DFT results

- Y2ScN3 (Immm), (010) surface, 7.1 Å film: r2SCAN meta-GGA electron affinity 2.68 eV
- hexagonal SnSSe (P6_3mc), freestanding sheet, 3 layers: LAK (remark: doubtful) electron affinity 5.90 eV
- monoclinic Ge3AsP2 (C2/m), freestanding sheet, 1 layer: HSE06+D3(BJ) electron affinity 3.56 eV
- Sr2ScBiO6 (P21/c), (010) surface, 11.6 Å film: SCAN+rVV10 electron affinity 4.51 eV
- zinc tetracyanidoborate, neutral missing carbon atom (site 2 of 2) in a sheet, 19-atom cell: r2SCAN meta-GGA (remark: doubtful) electron affinity 5.31 eV
- tetragonal Cs2MoOCl5 (100) (I4mm), 10.7 Å film: HSE12s electron affinity 4.15 eV
- Ag2TeI4 (I4/m), (100) surface, 12.0 Å film: r2SCAN meta-GGA electron affinity 5.13 eV
- tetragonal CsNaTe (100) (P4/nmm), 13.1 Å film: HSE06 hybrid DFT electron affinity 1.76 eV